Calculated properties

Formula  Symmetry  System  Functional  Remark  Result
Ga₅P₃Se₂S  Pmm2, #25  -  r²SCAN  -  rms displacement at 298 K (Se, a) 0.091 Å; rms displacement at 298 K (Se, b) 0.092 Å; rms displacement at 298 K (Se, c) 0.098 Å; rms displacement at 298 K (S, a) 0.142 Å; rms displacement at 298 K (S, b) 0.090 Å; rms displacement at 298 K (S, c) 0.092 Å
GaIrRhTa  I4̄m2, #119  193Ir Mössbauer spectrum  r²SCAN  -  quadrupole splitting (Ir) -0.78 mm/s; field gradient Vzz (Ir) -5.07 ×10²¹ V/m²; field gradient's asymmetry (Ir) 0.00
thoreaulite (Ta₂SnO₆)  -  Ta on the Sn site, in the growth that favours it most  r2SCAN with HSE06 band edges  further charges may be stable  formation energy with Fermi level at valence band top (charge +2) -0.18 eV
AuRuS₂O₈  P1̄, #2  -  r²SCAN  -  field gradient Vzz (Au) -26.3 ×10²¹ V/m²; field gradient's asymmetry (Au) 0.45; quadrupole coupling size (Au) 347 MHz; highest NQR line (Au) 179 MHz
Be₂EuK₂F₈  R3̄m, #166  -  r2SCAN with spin–orbit coupling  -  orbital moments (spins along c, Eu) 0.008 μB; orbital moments (spins along a, Eu) 0.008 μB
GaMnAg₂S₄  I4̄, #82  -  r2SCAN with spin–orbit coupling  -  orbital moments (spins along c, Mn) -0.002 μB; orbital moments (spins along [110], Mn) -0.003 μB; orbital moments (spins along [110], S) -0.003 μB
AuRbS₃  C2/c, #15  197Au Mössbauer spectrum  r2SCAN+rVV10  -  quadrupole splitting (Au) -5.93 mm/s; field gradient Vzz (Au) -55.8 ×10²¹ V/m²; field gradient's asymmetry (Au) 0.09
IrCaGe₂  Cmcm, #63  -  r²SCAN  -  quadrupole coupling size (Ir) 198 MHz; highest NQR line (Ir) 109 MHz
Hf(SO4)2  Pnma  at 300 K  r²SCAN  -  lattice thermal conductivity within one 100 nm grain (b) 1.6 W/(m K)
glassy GeO₂  -  C at an interstitial site, mean over sites  HSE06  this method failed its lab check; a learned potential made the glass; only 2 of 6 sites gave a value  effective correlation energy U (charge 0) 3.00 eV
liberite (lithium beryllium silicate)  -  -  r²SCAN  -  hole polaron mass 18 m_e
MoGa₂O₆  P4₂/mnm, #136  -  HSE06 with spin–orbit coupling  -  undoped carriers of each sign (900 K) 4.9e+14 per cm³